First-principles data

[ωB97M-V//r2SCAN+rVV10] InMe3 adsorbed on α-cristobalite SiO2(101) with 4.9 single silanols per nm², coverage 0.61 per nm², intact (remark: the same calculation in r2SCAN+rVV10 missed its lab check): energy of adsorption, negative when adsorption is favorable = -0.85 eV
[RPBE-D3//r2SCAN+rVV10] HfCl4 adsorbed on amorphous Al2O3 with 7.2 OH per nm², coverage 0.90 per nm², intact (remark: not checked against measurements; one small patch, and a learned potential made the glass; the surface is metastable, as it has a lower form; a bond of the surface opens): energy of adsorption, negative when adsorption is favorable = -1.84 eV
[rev-vdW-DF2//r2SCAN+rVV10] H2O/m-HfO2(001) (clean surface), coverage 0.95 per nm², intact (remark: the surface is metastable, as it has a lower form; at best metastable, as a reacted form is lower in r2SCAN+rVV10): energy of adsorption, negative when adsorption is favorable = -1.41 eV
[rev-vdW-DF2] PCl3 on the Ru(0001) surface covered by one monolayer of H occupying fcc threefold hollows, coverage 0.99 per nm², intact (remark: not checked against measurements): energy of adsorption, negative when adsorption is favorable = -0.57 eV
[ωB97M-V//r2SCAN+rVV10] SiH2Cl2 on the 2×1 reconstructed Si(100) surface terminated by one Cl per dimer atom, coverage 0.85 per nm², intact (remark: not checked against measurements): energy of adsorption, negative when adsorption is favorable = -0.28 eV